{"formula": "pristine Ru(0001)", "case": "reaction HfCp(NMe2)3 → Hf(C5H5)(NMe2)2* + NMe2* (HfCp(NMe2)3 = (cyclopentadienyl)tris(dimethylamido)hafnium) at a full inhibitor layer of HCOOH (bound by HCOOH → CHO2* + ½ H2; 7.6 per nm²), less one molecule per cell,, supercell area of 1.57 nm²", "xc": "r2SCAN+rVV10", "remark": "an unconfirmed saddle; the inhibitors move aside, over an unknown barrier", "dTS(Hf–N), reacting atoms [Å]": 2.88, "dTS(N–Ru), reacting atoms [Å]": 3.12}
{"formula": "pristine W(110)", "case": "reaction Hf(NMe2)4 → Hf(NMe2)3* + NMe2* (Hf(NMe2)4 = tetrakis(dimethylamido)hafnium) at a full inhibitor layer of ethanethiol (bound by EtSH → C2H5S* + ½ H2; 6.1 per nm²), less one molecule per cell,, supercell area of 1.48 nm²", "xc": "r2SCAN+rVV10", "remark": "an unconfirmed saddle", "dTS(Hf–N), reacting atoms [Å]": 2.57, "dTS(N–W), reacting atoms [Å]": 2.55}
{"formula": "pristine Cu(111)", "case": "reaction Hf(NMe2)4 → Hf(NMe2)3* + NMe2* (Hf(NMe2)4 = tetrakis(dimethylamido)hafnium) at a full inhibitor layer of methanesulfonic acid (bound by MeSO3H → CH3SO3* + ½ H2; 5.4 per nm²), supercell area of 1.48 nm²", "xc": "r2SCAN+rVV10", "remark": "the inhibitors move aside, over an unknown barrier; the reference layer relaxed to a lower form", "dTS(Hf–N), reacting atoms [Å]": 3.01, "dTS(Hf–Cu), reacting atoms [Å]": 5.67, "dTS(N–Cu), reacting atoms [Å]": 4.49}